We ran RPBE//rev-vdW-DF2 on the surface reaction CH2C(CH)CH2_ads → CH2C(CH)CH_ads + H_ads on RuAl(110), Al/Ru termination (remark: not checked against measurements) and found that its surface reaction energy ΔE, each adsorbate in its own cell is 0.16 eV.
When the reaction Al(CH3CH(CH2)CH3)(hfac)* → Al(hfac)* + CH3CH(CH2)CH3* on Al/Cu-terminated θ-CuAl2(101) (hfac: hexafluoroacetylacetonate) is calculated with RPBE//rev-vdW-DF2 (remark: this method puts whole depositions too far uphill), the surface reaction energy ΔE, each adsorbate in its own cell is 0.33 eV.
When the reaction cyclo[CCHCHCHCH]* → CHCHCHCHC* on Al/Cu-terminated η2-CuAl(001) (axes b < c < a) is calculated with optB88-vdW//rev-vdW-DF2 (remark: not checked against measurements), the surface reaction energy ΔE, each adsorbate in its own cell is 0.99 eV.
When hydrogen loss from adsorbed SiHCl (SiHCl* → SiCl* + H*) on the Si/Ti-terminated C54-TiSi2(131) slab with bulk axes a < b < c is calculated with RPBE//rev-vdW-DF2 (remark: not checked against measurements), the surface reaction energy ΔE, each adsorbate in its own cell is 0.20 eV.
We ran r²SCAN+rVV10//rev-vdW-DF2 on the reaction HCHO* → CH2* + O* on Ru(0001) precovered with 2.9 PF3 per nm² (1.02 nm² cell) (remark: not checked against measurements) and found that its surface reaction energy ΔE, each adsorbate in its own cell is -1.19 eV.
We ran rev-vdW-DF2 on H elimination from adsorbed SiH3CH3 to adsorbed SiH2CH3 on Si-terminated PtSi(011) (lattice axes b < a < c) carrying 6.3 Cl/nm² (simulation cell of 1.58 nm² in the surface plane) (remark: not checked against measurements; the surface itself rearranges) and found that its surface reaction energy ΔE, each adsorbate in its own cell is -0.06 eV.
We ran rev-vdW-DF2 on the reaction SiH3CH3* → CH3* + SiH3* on Si-terminated CoSi2(111) precovered with 0.7 iPr-dad per nm² (1.49 nm² cell, iPr-dad: 1,4-diisopropyl-1,4-diazabutadiene) (remark: not checked against measurements) and found that its surface reaction energy ΔE, each adsorbate in its own cell is -0.75 eV.
When CH3OH(ads) → CH3O(ads) + H(ads) on Me-amd-precovered (2.5 nm⁻²) Rh(111) (1.57 nm² cell, Me-amd: N,N'-dimethylacetamidinate) is calculated with r²SCAN+rVV10//rev-vdW-DF2 (remark: not checked against measurements; the slab's lower magnetic state isn't used), the surface reaction energy ΔE, each adsorbate in its own cell is -0.20 eV.
When the reaction Si2Cl6(g) → SiCl3* + SiCl3* (dissociative adsorption) at the two atoms of one dimer (bare Ge and bare Ge) on otherwise H-saturated Ge(001)(2×1) (2.56 nm² slab cell) is calculated with rev-vdW-DF2//r²SCAN+rVV10 (remark: not checked against measurements; other bonds change too), the E_rxn (product vs. separated reactants) is -1.99 eV.
When SiF3N(CH3)2* → SiF2N(CH3)2* + F* on Si-terminated ZrSi2(021) (c < a < b) is calculated with rev-vdW-DF2 (remark: not checked against measurements), the surface reaction energy ΔE, each adsorbate in its own cell is -0.69 eV.
We ran optB88-vdW//rev-vdW-DF2 on the reaction Ni(CH3N(CH3)CH2CHN(CH3)CH3)Cl2* → NiCl2* + CH3N(CH3)CH2CHN(CH3)CH3* on Ni/Si-terminated NiSi(010) (axes b < a < c) (remark: this method puts whole depositions too far uphill) and found that its surface reaction energy ΔE, each adsorbate in its own cell is -0.84 eV.
When the reaction CH3C(CH2)OH* → CH3C(CH2)O* + H* on Pt(111) is calculated with r²SCAN+rVV10//rev-vdW-DF2 (remark: not checked against measurements), the surface reaction energy ΔE, each adsorbate in its own cell is 0.02 eV.
We ran r²SCAN+rVV10//rev-vdW-DF2 on the reaction SiH2Cl2* → SiHCl2* + H* on Co/Si-terminated CoSi(100) precovered with 1.3 iPr-amd per nm² (1.56 nm² cell, iPr-amd: N,N'-diisopropylacetamidinate) (remark: not checked against measurements; it may split as it lands; the slab's lower magnetic state isn't used) and found that its surface reaction energy ΔE, each adsorbate in its own cell is -0.30 eV.
We ran RPBE//r²SCAN+rVV10 on the reaction H* + H* → H2(g) (recombinative desorption) at an adatom and the nearest rest atom (Ge-H and Sn-H) on otherwise clean 2×2 adatom reconstruction of Ge(111) (1.66 nm² slab cell) (remark: not checked against measurements) and found that its reaction energy to the separated products is -0.28 eV, its pre-desorption reaction energy (to adsorbed products) is -0.26 eV and its desorption energy of the gaseous product is -0.02 eV.
We ran optB88-vdW//rev-vdW-DF2 on the reaction Mo((CH3)3CN)2(N(CH3)2)2* → Mo((CH3)3CN)2(CH3NCH2)(N(CH3)2)* + H* on Si-terminated Mo3Si(110) (remark: this method puts whole depositions too far uphill) and found that its surface reaction energy ΔE, each adsorbate in its own cell is 0.48 eV.
When the surface reaction Al(CH3)2Cl(ads) + NiCl2(ads) → Al(CH3)2Cl2(ads) + NiCl(ads) on Al-terminated Ni2Al3(10-11) is calculated with optB88-vdW//rev-vdW-DF2 (remark: this method puts whole depositions too far uphill), the surface reaction energy ΔE, each adsorbate in its own cell is 0.01 eV.
We ran r²SCAN+rVV10//rev-vdW-DF2 on dissociation of adsorbed COH into CO* and H* on Al-terminated ZrAl3(110) (D0₂₃ structure) (remark: not checked against measurements) and found that its surface reaction energy ΔE, each adsorbate in its own cell is -0.91 eV.
We ran r²SCAN+rVV10//rev-vdW-DF2 on the formation of SiCl2* and I* from adsorbed SiCl2I on (010)-oriented ScSi with Sc/Si surface termination (Miller indices for c < a < b) (remark: not checked against measurements) and found that its surface reaction energy ΔE, each adsorbate in its own cell is -1.27 eV.
When the reaction Mo(N(CH3)2)* → Mo* + N(CH3)2* on Mo/Si-terminated tetragonal MoSi2(110) is calculated with rev-vdW-DF2 (remark: this method puts whole depositions too far uphill), the surface reaction energy ΔE, each adsorbate in its own cell is 0.60 eV.
We ran rev-vdW-DF2//r²SCAN+rVV10 on the etch step (*N)2TiF2 + HCl(g) → (*N)TiClF2 + *NH (HCl breaking the Ti-N back bond; once the site has reacted with 1 HF; Ti in place of the reacting Si atom; the site also has a dative bond to *NH2) on β-Si3N4(0001) with a mixed termination of 6.0 NH2 nm⁻² and 6.0 NH nm⁻² (periodic slab with a lateral area of 1.50 nm²) (remark: not checked against measurements) and found that its energy of reaction (infinitely separated reactants to product) is -1.26 eV.
When HCOOH* → CHOH* + O* on Mo(110) already carrying 1.7 × 10¹⁴ (CH3)3CN/cm² (simulation cell of 1.75 nm² in the surface plane) is calculated with RPBE//rev-vdW-DF2 (remark: not checked against measurements), the surface reaction energy ΔE, each adsorbate in its own cell is -1.25 eV.
We ran rev-vdW-DF2 on Cl loss from cyclo[CH(SiCl3)CHCHCHCH]* to the surface, giving cyclo[CH(SiCl2)CHCHCHCH]* + Cl*, on Si/Ti-terminated Ti5Si3(0001) (remark: not checked against measurements; the program warned about an electronic state) and found that its surface reaction energy ΔE, each adsorbate in its own cell is -2.85 eV.
When dissociation of adsorbed SiH2I2 into SiH2I* and I* on Si-terminated TaSi2(10-12) bearing 3.9 N(CH3)2 per nm² (simulation cell of 1.53 nm² in the surface plane) is calculated with optB88-vdW//rev-vdW-DF2 (remark: not checked against measurements; an adsorbed state may be short-lived; it may split as it lands; the surface itself rearranges; the layer rearranges into a higher form than its reference, and a lower one may exist), the surface reaction energy ΔE, each adsorbate in its own cell is -0.55 eV.
When the reaction Sc-O + HF → Sc-F + H-O of one molecule with one Sc-O bond in Sc2O3 (amorphous) (at one representative 2.04 Å Sc–O bond, attacked Sc coordinated by 5 O, leaving O by 4 Sc at 88°, 89° and 134° to that bond) is calculated with rev-vdW-DF2 on r²SCAN+rVV10 geometries (remark: the same calculation in r2SCAN+rVV10 missed its lab check on reaction energies; a learned potential made the glass; other bonds change too; the search is unsure in glasses with a metal; the molecule falls apart with no barrier; the attacked bond doesn't fully break), the overall reaction energy from the free gas molecule and guest-free glass to the product (negative if downhill) is -0.50 eV.
When the reaction Ti(NMe2)4 → Ti(NMe2)3* + NMe2* (dissociative adsorption) on Ti(0001) clean surface (1.19 nm² slab cell) is calculated with r²SCAN+rVV10 (remark: not checked against measurements; r2SCAN+rVV10's magnetism here may be an artefact), the E_rxn (product vs. separated reactants) is -2.58 eV and the product energy referenced to the separated reactants, at the energetically preferred site found is -2.90 eV.
We ran r²SCAN+rVV10//rev-vdW-DF2 on CH3NCH2(ads) → CH3NCH(ads) + H(ads) on the Ni(111) surface (remark: not checked against measurements) and found that its surface reaction energy ΔE, each adsorbate in its own cell is -0.46 eV.
We ran RPBE//r²SCAN+rVV10 on the reaction Cl* + SiH3* → SiH3Cl (ligand's removal by a reducing agent's fragment; following SiH3Cl → SiH3* + Cl*; the grafted Si is bonded to one Al of the surface) on bare Al(111) (1.10 nm² cell) (remark: not checked against measurements) and found that its reaction energy to the separated products is 0.17 eV.
We ran RPBE//rev-vdW-DF2 on the reaction Ni(EtCp)* → Ni* + (EtCp)* on Al-terminated NiAl(100) (remark: this method puts whole depositions too far uphill) and found that its surface reaction energy ΔE, each adsorbate in its own cell is 0.18 eV.
When the reaction O-H* + O-Zr(NEt2)3* → (O)2Zr(NEt2)2* + HNEt2 (later ligand exchange; following O-H* + Zr(NEt2)4 → O-Zr(NEt2)3* + HNEt2; the grafted Zr is bonded to two O of the surface) on hydroxylated m-ZrO2(-111) surface with 4.5 nm⁻² of bridging OH (periodic cell with a 1.33 nm² cross section) is calculated with HSE06-D3(BJ)//r²SCAN+rVV10 (remark: not checked against measurements; other bonds change too), the reaction energy to the separated products is 1.29 eV and the desorption energy of the gas-phase product is 0.57 eV.
When the reaction CH3* + H* → CH4(g) (recombinative desorption) at two top atoms that face each other across a trough (Ga-CH3 and N-H) on otherwise clean GaN(10-10) surface (1.32 nm² slab cell) is calculated with rev-vdW-DF2//r²SCAN+rVV10 (remark: not checked against measurements), the reaction energy to the separated products is 0.97 eV, the pre-desorption reaction energy (to adsorbed products) is 0.78 eV and the desorption energy of the gaseous product is 0.19 eV.
When the surface reaction Me-amd(ads) + CH3OH(ads) → HMe-amd(ads) + CH3O(ads) on Co(0001) (HMe-amd: N,N'-dimethylacetamidine, Me-amd: N,N'-dimethylacetamidinate) is calculated with r²SCAN+rVV10//rev-vdW-DF2 (remark: not checked against measurements), the surface reaction energy ΔE, each adsorbate in its own cell is -0.55 eV.
When the reaction Hf(CH3O)(MeCp)2(CH3)* + H* → Hf(CH3O)(MeCp)(CH3)* + MeCpH* on Hf/N-terminated HfN(100) (MeCpH: 1-methylcyclopentadiene) is calculated with r²SCAN+rVV10//rev-vdW-DF2 (remark: this method puts whole depositions too far uphill), the surface reaction energy ΔE, each adsorbate in its own cell is -0.31 eV.